Calculated properties

## Y3MgAlS7 [P63]
r²SCAN results
averaged LO-phonon energy E_LO: 39 meV